When CdHg2S3(010) (Cc, No. 9) (6.2 Å thick film) is calculated with PBEsol, the surface energy γ is 0.36 J/m².

When the (100) surface of BaAuSn (Imm2) (9.9 Å film) is calculated with r2SCAN, the surface energy γ is 0.70 J/m².

We ran MACE-MPA-0 (machine-learned potential) on the (001) surface of Co6Cu (C2/m) (14.7 Å film) and found that its surface energy γ is 2.67 J/m².

We ran HSE06 on Au2Ag3Zn6(100) (C2/m, No. 12) (18.7 Å thick film) (remark: doubtful: it includes the strain energy of another functional's geometry) and found that its surface energy γ is 0.72 J/m².

We ran HSE06 on In2Al2BAs5(11-20) (R3m, No. 160) (8.0 Å thick film) (remark: doubtful: it includes the strain energy of another functional's geometry) and found that its surface energy γ is 0.40 J/m².

We ran r2SCAN on Cs2OsO2Cl4(100) (I4/mmm, No. 139) (7.2 Å thick film) and found that its surface energy γ is 0.10 J/m².

We ran HSE06 on Zn2SeTe(110) (I-42d, No. 122) (10.4 Å thick film) and found that its surface energy γ is 0.31 J/m².

When MgCoGe(100) (P4/nmm, No. 129) (17.3 Å thick film) is calculated with r2SCAN, the surface energy γ is 1.52 J/m².

We ran PBEsol on TiNb2Ga4(101) (I4/mmm, No. 139) (12.6 Å thick film) and found that its surface energy γ is 1.78 J/m².

We ran vdW-DF2 on ZrPd7As2(100) (I4/mmm, No. 139) (6.1 Å thick film) (remark: doubtful: it includes the strain energy of another functional's geometry) and found that its surface energy γ is 0.92 J/m².

We ran r2SCAN+SOC on TiW2(001) (I4/mmm, No. 139) (9.5 Å thick film) and found that its surface energy γ is 4.62 J/m².

When CrNi5(10-10) (P-62m, No. 189) (14.7 Å thick film) is calculated with SevenNet-l3i5 (machine-learned potential), the surface energy γ is 2.73 J/m².